## homogeneous gas reaction in which RhCl(CO)₂ oxidatively adds SiH₂Cl₂ to afford Rh(SiH₂Cl)Cl₂(CO)₂
ωB97X-D3(BJ) results
Hirshfeld charge of Rh in the first reactant: 0.27 e
d(Si–Cl) of the reacting bond in the second reactant: 2.04 angstrom
MBO of the reacting Si–Cl bond in reactant 2: 1.18
Si Hirshfeld charge (reactant 2): 0.35 e

## homogeneous gas reaction in which RhCl(PF₃)₂ oxidatively adds Si₂H₆ to afford Rh(SiH₃)₂Cl(PF₃)₂
ωB97X-D3(BJ) results
Hirshfeld charge of Rh in the first reactant: 0.13 e
silicon-silicon internuclear separation in the reacting bond of the second reactant: 2.33 angstrom
Si-Si Mayer bond order (reacting bond, second reactant): 0.95
Hirshfeld charge q(Si) at the reaction centre of the second reactant: 0.2 e

## Rh(Me-amd)(CO) + H₂O → RhH(Me-amd)(OH)(CO) (oxidative addition, gas phase), Me-amd: N,N'-dimethylacetamidinate
ωB97X-D3(BJ) results
Hirshfeld charge of Rh in the first reactant: 0.21 e
d(O–H) of the reacting bond in the second reactant: 0.96 angstrom
MBO of the reacting O–H bond in reactant 2: 1.00
O Hirshfeld charge (reactant 2): -0.33 e

## homogeneous gas reaction in which RhCl(CO) oxidatively adds CH₄ to afford RhH(CH₃)Cl(CO)
ωB97X-D3(BJ) results
Hirshfeld charge of Rh in the first reactant: 0.40 e
d(C–H) of the reacting bond in the second reactant: 1.10 angstrom
MBO of the reacting C–H bond in reactant 2: 1.00
C Hirshfeld charge (reactant 2): -0.17 e

## gas-phase oxidative addition RhCp(CO) + HCl → RhHCpCl(CO)
ωB97X-D3(BJ) results
Hirshfeld charge of Rh in the first reactant: 0.22 e
d(Cl–H) of the reacting bond in the second reactant: 1.28 angstrom
MBO of the reacting Cl–H bond in reactant 2: 0.99
Cl Hirshfeld charge (reactant 2): -0.13 e

## Rh(Me-amd)(CO)₂ + SiH₄ → RhH(Me-amd)(SiH₃)(CO)₂ (oxidative addition, gas phase), Me-amd: N,N'-dimethylacetamidinate
ωB97X-D3(BJ) results
Hirshfeld charge of Rh in the first reactant: 0.22 e
d(Si–H) of the reacting bond in the second reactant: 1.48 angstrom
MBO of the reacting Si–H bond in reactant 2: 0.96
Si Hirshfeld charge (reactant 2): 0.29 e

## the gas-phase oxidative addition RhCl(PF3)2 + SiH2Cl2 → Rh(SiH2Cl)Cl2(PF3)2
ωB97X-D3(BJ) results
Hirshfeld charge of Rh in the first reactant: 0.13 e
d(Si–Cl) of the reacting bond in the second reactant: 2.04 angstrom
MBO of the reacting Si–Cl bond in reactant 2: 1.18
Si Hirshfeld charge (reactant 2): 0.35 e

## gas-phase oxidative insertion of Rh(cod)(acac) into SiH₄ to form RhH(SiH₃)(cod)(acac), acac: acetylacetonate, cod: 1,5-cyclooctadiene
ωB97X-D3(BJ) results
Hirshfeld charge of Rh in the first reactant: 0.34 e
d(Si–H) of the reacting bond in the second reactant: 1.48 angstrom
MBO of the reacting Si–H bond in reactant 2: 0.96
Si Hirshfeld charge (reactant 2): 0.29 e

## gas-phase oxidative addition Rh(Me-amd)(CO)2 + H2 → RhH2(Me-amd)(CO)2, Me-amd: N,N'-dimethylacetamidinate
ωB97X-D3(BJ) results
Hirshfeld charge of Rh in the first reactant: 0.22 e
hydrogen-hydrogen internuclear separation in the reacting bond of the second reactant: 0.76 angstrom
H-H Mayer bond order (reacting bond, second reactant): 1.00

## gas-phase oxidative addition Rh(MeCp) + HCl → RhH(MeCp)Cl
ωB97X-D3(BJ) results
Hirshfeld charge of Rh in the first reactant: 0.23 e
d(Cl–H) of the reacting bond in the second reactant: 1.28 angstrom
MBO of the reacting Cl–H bond in reactant 2: 0.99
Cl Hirshfeld charge (reactant 2): -0.13 e